Calculated properties

At the GGA-PBEsol level, BaCd$_{4}$La [F-43m] shows a volume per atom of 26.4 Å^3/atom.
At the GGA-PBE level, InGaAl2O6 [Cm] (+0.5% uniaxial strain along [100]) shows a volume per atom of 11.6 Å^3/atom.
At the MACE-MPA-0+D3(BJ) (machine-learned potential) level, Cu$_{2}$InScO$_{4}$ [P2/m] shows a volume per atom of 13.4 Å^3/atom.
According to MACE-MPA-0 (machine-learned potential), YPdInO$_{4}$ [I4mm] has a volume per atom of 12.9 Å^3/atom.